First-principles data

Ba2NiUO6 (Fm-3m), gap: HSE06, wavelength: 218, thickness: 500 by r2SCAN+U → calculated Kane energy of the transition across the least direct gap 0.00 eV